Nb4WSe10 in No. 160 was studied in r2SCAN+rVV10 (remark: the magnetic order is undecided), where its magnetic moment equals 0.2 μB/atom.